According to LAK on r2SCAN geometries, an O atom (bonded to 3 In and 1 Ga at 1.89 to 2.36 Å) in amorphous indium gallium oxide with an atomic In:Ga ratio of 1:2 (pristine, quenched model 4) (remark: such values missed their lab check; a learned potential made the glass; the sign means little, as η is near 1) has a ¹⁷O quadrupole coupling C_Q (eQV_zz/h) of 2.79 MHz.
According to LAK on r2SCAN geometries, an O atom (bonded to 2 Ga and 1 Zn; 3.11 Å from the defect) at an O vacancy (charge 0; the missing O was bonded to 1 Ga and 2 Zn; nearest metals Ga at 1.5 Å, Zn at 1.8 Å, Zn at 2.1 Å, Ga at 2.8 Å and Ga at 3.3 Å) in amorphous Ga-Zn oxide (Ga:Zn = 1:1) (remark: such values missed their lab check; a learned potential made the glass) has a ¹⁷O quadrupole coupling C_Q (eQV_zz/h) of 4.69 MHz.
At the r²SCAN level, an O atom (bonded to 2 In, 1 Ga and 1 Zn; 3.80 Å from the defect) at an O vacancy with one H 4.3 Å away (charge +1; as H on metal; the missing O was bonded to 2 In and 1 Ga; the metals nearest to the vacant site are Ga at 1.9 Å, In at 2.4 Å, In at 2.9 Å, Zn at 3.3 Å and Zn at 4.0 Å) in underdense amorphous InGaZnO₄ of density 4.75 g/cm³ (remark: such values missed their lab check; a learned potential made the glass) shows a ¹⁷O quadrupole coupling C_Q (eQV_zz/h) of -2.96 MHz and a quadrupolar asymmetry of 0.87.
At the HSE06 on r2SCAN geometries level, an O atom (of a hydroxyl; neighbours In at 2.11 Å (which has 5 O), In at 2.18 Å (5 O), In at 2.27 Å (6 O); H at 0.995 Å; 0.99 Å from the defect) at interstitial H (charge -1; as a hydroxyl; nearest metals Ga at 2.3 Å, Ga at 2.6 Å, In at 2.6 Å, Ga at 2.7 Å and In at 2.7 Å) in amorphous indium gallium oxide with an atomic In:Ga ratio of 1:1 (remark: such values missed their lab check; a learned potential made the glass; metals trap two of the electrons, and in HSE06 such forms are almost never as stable as charge +1; includes a lasting rearrangement of the glass) shows a ¹⁷O quadrupole coupling C_Q (eQV_zz/h) of -3.80 MHz and a quadrupolar asymmetry of 0.82.